Computed values

* HfZr2Se6 (P-31m): r2SCAN+rVV10 ⟨V_Bader⟩(Hf) 13.1 Å^3, ⟨V_Bader⟩(Zr) 13.2 Å^3, ⟨V_Bader⟩(Se) 31.6 Å^3
* WNi6Cu (P4/mmm): r²SCAN ⟨V_Bader⟩(W) 13.0 Å^3, ⟨V_Bader⟩(Ni) 10.9 Å^3, ⟨V_Bader⟩(Cu) 10.8 Å^3
* Ti3NbV8 (R3m): r²SCAN ⟨V_Bader⟩(Ti) 12.0 Å^3, ⟨V_Bader⟩(Nb) 18.4 Å^3, ⟨V_Bader⟩(V) 15.6 Å^3
* CsKVCl6 (Cm): r2SCAN+U+rVV10 ⟨V_Bader⟩(Cs) 33.4 Å^3, ⟨V_Bader⟩(K) 22.8 Å^3, ⟨V_Bader⟩(V) 8.3 Å^3, ⟨V_Bader⟩(Cl) 29.3 Å^3
* CaRhIrGa2 (P4/nmm): r²SCAN ⟨V_Bader⟩(Ca) 13.4 Å^3, ⟨V_Bader⟩(Rh) 21.0 Å^3, ⟨V_Bader⟩(Ir) 27.2 Å^3, ⟨V_Bader⟩(Ga) 14.5 Å^3
* Ca3Ga8Al3 (Immm): r²SCAN ⟨V_Bader⟩(Ca) 13.9 Å^3, ⟨V_Bader⟩(Ga) 22.4 Å^3, ⟨V_Bader⟩(Al) 16.6 Å^3
* C20H11N3 (P-1): r2SCAN+rVV10 ⟨V_Bader⟩(C) 10.1 Å^3, ⟨V_Bader⟩(H) 6.1 Å^3, ⟨V_Bader⟩(N) 20.1 Å^3
* NiInGa (F-43m): r²SCAN ⟨V_Bader⟩(Ni) 15.3 Å^3, ⟨V_Bader⟩(In) 19.3 Å^3, ⟨V_Bader⟩(Ga) 17.1 Å^3